With r2SCAN on r2SCAN+rVV10 geometries, we obtain for a C atom (bonded to 3 H and C; 0.6 Å above the adsorbate-free surface's top heavy atom; one of 2 alike) of intact adsorbed AlEt3 on F/a-HfO2 at 6.7 F atoms nm⁻² (coverage 0.84 per nm²) (remark: one small patch, and a learned potential made the glass; the surface is metastable, as it has a lower form) a Bader effective charge of carbon in the ground state of 0.01 e, a C Bader charge (core-hole state, incl. hole charge) of -1.09 e, an extra electrons in the adsorbate's Bader volumes with the core hole relative to the ground state (overestimate of charge transfer) of 0.12 and a difference between the highest and lowest initial-state C 1s shifts of like atoms of 0.47 eV.
With r2SCAN on r2SCAN+rVV10 geometries, we obtain for a C atom (in C8H21N2Si; bonded to 2 H, C and N; one of 4 alike) of reacted SiH2(NEt2)2 (split into C8H21N2Si (on N and Si) and H (on Si)) on β-Si3N4 (0001) surface without adsorbates (coverage 0.67 per nm²) (remark: the surface is metastable, as it has a lower form; other products may be lower) a Bader effective charge of carbon in the ground state of 0.21 e, a C Bader charge (core-hole state, incl. hole charge) of -0.78 e, an extra electrons in the adsorbate's Bader volumes with the core hole relative to the ground state (overestimate of charge transfer) of 0.17 and a difference between the highest and lowest initial-state C 1s shifts of like atoms of 0.38 eV.
Calculations on a C atom (in C14H18Ru; bonded to 3 H and C; one of 2 alike) of reacted Ru(EtCp)2 (rearranged) on bare Ru(0001) (coverage 0.99 per nm²) with r2SCAN on r2SCAN+rVV10 geometries (remark: other products may be lower) yield a Bader effective charge of carbon in the ground state of 0.04 e and a difference between the highest and lowest initial-state C 1s shifts of like atoms of 0.06 eV.
With r2SCAN on r2SCAN+rVV10 geometries, we obtain for a C atom (bonded to 3 H, and to 3 Mo of the surface) of intact adsorbed CH3 on adsorbate-free Mo (110) facet (coverage 0.89 per nm²) a Bader effective charge of carbon in the ground state of -0.63 e, a C Bader charge (core-hole state, incl. hole charge) of -1.28 e and an extra electrons in the adsorbate's Bader volumes with the core hole relative to the ground state (overestimate of charge transfer) of 0.58.